Calculated properties

an independent-particle absorption spectrum (r2SCAN+D4, shifted to HSE06's gap) predicts that Se6Br3Cl in P1 (gap: HSE06, wavelength: 589, thickness: 500) has a theoretical absorption onset relative to the band gap of 0.11 eV, a refractive index at 589 nm of 3.72 and a birefringence (λ = 589 nm) of 1.193.
an independent-particle absorption spectrum (r2SCAN+rVV10, shifted to HSE06's gap) gives Rb2NaLiTe2 in P-4m2 (gap: HSE06, wavelength: 589, thickness: 500) a theoretical absorption onset relative to the band gap of 0.07 eV, a difference in optical absorption threshold between polarizations of 0.19 eV, an α at λ = 589 nm of 0.00 per μm, a photovoltaic efficiency limit for an absorber thickness of 500 nm of 3.7 %, a refractive index at 589 nm of 2.18 and a birefringence (λ = 589 nm) of 0.015.
an independent-particle absorption spectrum (r2SCAN, shifted to HSE06's gap) predicts that pyrite-type MgTe2 (gap: HSE06, wavelength: 500, thickness: 500) has a theoretical absorption onset relative to the band gap of 0.48 eV, a refractive index at 500 nm of 4.15 and a birefringence (λ = 500 nm) of 0.000.
an independent-particle absorption spectrum (r2SCAN, shifted to HSE06's gap) predicts that Rb2CaH4 in I4/mmm (gap: HSE06, wavelength: 589, thickness: 500) has a theoretical absorption onset relative to the band gap of 0.00 eV, a difference in optical absorption threshold between polarizations of 0.00 eV, an α at λ = 589 nm of 0.00 per μm, a photovoltaic efficiency limit for an absorber thickness of 500 nm of 0.0 %, a refractive index at 589 nm of 1.68 and a birefringence (λ = 589 nm) of 0.004.
r2SCAN+U+rVV10 gives SrCaFe2O4 in I-42m (gap: own, wavelength: 589, thickness: 500) a theoretical absorption onset relative to the band gap of 0.31 eV, a theoretical Kane energy E_P of the lowest direct interband transition of 1.85 eV, a refractive index at 589 nm of 2.47 and a birefringence (λ = 589 nm) of 0.561.
When BPO4 (I-4) is measured, the size of the birefringence is 0.0052 (at 1014 nm). When BPO4 (quartz type, P3121) is measured, the refractive index is 1.642 (at 589 nm, mean index). an independent-particle absorption spectrum (r2SCAN, shifted to G0W0's gap) gives BPO4 in P-43n (gap: G0W0, wavelength: 157, thickness: 500) a theoretical absorption onset relative to the band gap of 1.20 eV, a refractive index at 157 nm of 1.54 and a birefringence (λ = 157 nm) of 0.000.
an independent-particle absorption spectrum (r2SCAN+rVV10, shifted to HSE06's gap) predicts that Cs3Rb3Au2(N3)4 in C2/m (gap: HSE06, wavelength: 589, thickness: 500) has a theoretical absorption onset relative to the band gap of 1.26 eV, a difference in optical absorption threshold between polarizations of 0.46 eV, an α at λ = 589 nm of 0.00 per μm and a photovoltaic efficiency limit for an absorber thickness of 500 nm of 5.8 %.
an independent-particle absorption spectrum (r2SCAN, shifted to HSE06's gap) predicts that BaB2O3F2 in P31m (gap: HSE06, wavelength: 589, thickness: 500) has a theoretical absorption onset relative to the band gap of 0.24 eV, a difference in optical absorption threshold between polarizations of 0.46 eV, an α at λ = 589 nm of 0.00 per μm, a photovoltaic efficiency limit for an absorber thickness of 500 nm of 0.0 %, a refractive index at 589 nm of 1.64 and a birefringence (λ = 589 nm) of 0.010.
an independent-particle absorption spectrum (r2SCAN+rVV10, shifted to HSE06's gap) gives RbTlSbF5 in Cm (gap: HSE06, wavelength: 589, thickness: 500) a theoretical absorption onset relative to the band gap of 0.18 eV, a difference in optical absorption threshold between polarizations of 0.37 eV, an α at λ = 589 nm of 0.00 per μm, a photovoltaic efficiency limit for an absorber thickness of 500 nm of 0.0 %, a refractive index at 589 nm of 1.76 and a birefringence (λ = 589 nm) of 0.052.
an independent-particle absorption spectrum (r2SCAN+rVV10, shifted to HSE06's gap) predicts that BaSrP2Se6 in P21 (gap: HSE06, wavelength: 589, thickness: 500) has a theoretical absorption onset relative to the band gap of 0.15 eV, a difference in optical absorption threshold between polarizations of 0.15 eV, an α at λ = 589 nm of 0.00 per μm, a photovoltaic efficiency limit for an absorber thickness of 500 nm of 2.2 %, a refractive index at 589 nm of 2.59 and a birefringence (λ = 589 nm) of 0.120.
an independent-particle absorption spectrum (r2SCAN, shifted to HSE06's gap) gives KSc2InSe4 in P2/m (gap: HSE06, wavelength: 589, thickness: 500) a theoretical absorption onset relative to the band gap of 0.91 eV, a refractive index at 589 nm of 3.27 and a birefringence (λ = 589 nm) of 0.219.
an independent-particle absorption spectrum (r2SCAN, shifted to HSE06's gap) gives NaSrP in P-62m (gap: HSE06, wavelength: 589, thickness: 500) a theoretical absorption onset relative to the band gap of 0.05 eV, a refractive index at 589 nm of 3.09 and a birefringence (λ = 589 nm) of 0.163.